Simulation summary

With r²SCAN+SOC, we obtain for a Ga atom occupying a Si lattice site in ThSi2-type YSi$_2$ (I4$_1$/amd) (site fraction 1/36) a ΔE$_{sub}$ of -0.42 eV.